According to PBEsol, the (101) surface of BaPd2Au4 (I4/mmm) (12.9 Å film) has a surface energy γ of 1.16 J m⁻².
According to TASK, Ti_W (14-fold site) in β-W (12.5% Ti) has an average DOS within approximately ±0.4 eV of the Fermi level of 0.596 states/eV per atom.
At the PET-OMat-S (machine-learned potential) level, a (110)-oriented cubic CoAgAl2 surface (Fm-3m) (6.4 Å film) shows a surface energy γ of 1.01 J m⁻².
At the N12 level, O_i⁰ in monoclinic MgTa3Fe8 (Cm) (36-atom cell, from the pure elements) (remark: doubtful: it includes the strain energy of another functional's geometry) shows a defect formation energy of -1.62 eV.
According to HSE06, a (110)-oriented cubic ScHfIrCu surface (F-43m) (6.8 Å film) has a calculated band-gap energy of 0.00 eV.
At the r2SCAN level, V_Nb⁰ (site 2 of 3) in orthorhombic Nb5Ge (Cmmm) (24-atom cell, Ge-rich) shows a defect formation energy of 2.80 eV.
At the r²SCAN+rVV10 level, Pt_W in orthorhombic Ba2WO5 (Pnma) (1 in 4) shows a net μ_spin per cell of 2 μ_B and a highest spin moment of any atom of 0.645 μ_B.
At the v2-sregTM level, monoclinic W3Ta2NbPt6 (C2/m) shows an average DOS within approximately ±0.4 eV of the Fermi level of 0.660 states/eV per atom.